Calculated properties

DFT (LDA) gives Ti3Sn (space group Pm-3n) a mean atomic volume of 17 Å^3/atom.

DFT-r2SCAN predicts that NaAg2ScCl6 (space group R-3, No. 148) (+1% [1-100] uniaxial strain) (remark: without LO-TO splitting) has a top zone-centre optical mode of 284 cm⁻¹.